| Formula | Case | Functional | Remark | Result |
|---|---|---|---|---|
| an extra Hf atom in amorphous Si3N4 | charge +3, Fermi level at mid-gap, mean over cells' lowest sites | PBEsol on r2SCAN geometries | not checked against measurements; a learned potential made the glass; the guest binds to a flaw of the glass in some cells; charge or spin leaves the guest in some cells | solution energy (against bulk Hf) 1.60 eV; solution energy (against a free Hf atom) -5.46 eV |
| hydroxylated alpha-phase Al2O3 (0001) with 15.3 × 10¹⁴ bridging OH groups per cm² | surface O atom (bonded to H and 2 Al, and to Al of the adsorbate; 0.1 Å above the adsorbate-free surface's top heavy atom) beside the adsorbed product of the step O-H* + O-AlMe(OiPr)* → (O)2Al(OiPr)* + CH4 (earlier: AlMe2(OiPr) monomer binds at O-H and loses Me as CH4), θ = 0.73 nm⁻² | HSE06 ΔSCF on r2SCAN+rVV10 geometries | its lab check passed, but had no case like this; the product may have lower forms | core-level O 1s binding energy (from the vacuum level of the adsorbate-free surface, calibrated to one measured line) 537.06 eV; core-level O 1s binding-energy shift (relative to the substrate's own line) 2.91 eV |